Calculated properties

Calculations on ordered W0.5Mo0.5Se2 in P-6m2, #187 (under biaxial strain of -1% in the (0001) plane) with rev-vdW-DF2 yield a strain normal to the (0001) plane of 0.464 %.
With SevenNet-l3i5 (machine-learned potential), we obtain for CoNi3Cu8 in Pm-3m, #221 a longitudinal speed of sound in a polycrystal of 4.122 km/s, a transverse speed of sound in a polycrystal of 0.511 km/s and an elastic Debye temperature of 72.87 K.
Calculations on nickel monoantimonide in Fm-3m, #225 with PET-OMat-S (machine-learned potential) yield an energy of formation of 0.01 eV/atom. In the lab, NiSb (NiAs type, P63/mmc) shows a formation enthalpy of -66.2 kJ/mol (298 K).
With MACE-MPA-0 (machine-learned potential), we obtain for TaW2Cr2 in I4/mmm, #139 a shear modulus (Hill average) of 94.85 GPa, a Young's modulus (Hill average) of 256.6 GPa, an elastic constant C11 of 477.1 GPa, an elastic constant C12 of 202.6 GPa, an elastic constant C13 of 198.4 GPa and an elastic constant C33 of 463.7 GPa.